| crystal | case | theory | remark | result |
|---|---|---|---|---|
| amorphous-phase SiO2, θ(F) = 4.1 nm⁻² | etch step (*O)2SiF2 + Cl(g) → (*O)SiClF2 + *O• (Cl• breaking the Si-O back bond, from the Si side; once the site has reacted with 1 HF), bonded neighbors of one Si in the initial state: F (1.56 Å), F (1.57 Å), O (1.60 Å), O (1.60 Å), lateral cell area 1.45 nm² | r²SCAN+rVV10 | this method missed its lab check on barriers; one patch of a glass that a learned potential made; one site of one small amorphous model; semilocal DFT tends to lower or remove radicals' barriers; the surface is metastable, as it has a lower form; without the halogen atom's spin-orbit coupling | transition-state energy relative to the separated reactants 0.91 eV |
| bare Ru(0001) | reaction [C4H7O2]* + HfCp(NMe2)3 → NMe2* + [C4H7O2]Hf(C5H5)(NMe2)2* (HfCp(NMe2)3 = (cyclopentadienyl)tris(dimethylamido)hafnium) at a full inhibitor layer of butanoic acid (bound by nPrCOOH → C4H7O2* + ½ H2; 6.3 per nm²), 1.57 nm² cell | r²SCAN+rVV10 | not checked against measurements; a surface atom is drawn up, over an unknown barrier; from a constrained structure, not a true saddle | transition-state energy relative to the separated reactants 11.52 eV; ETS − EIS, with the adsorbed state as initial state (IS) 12.15 eV |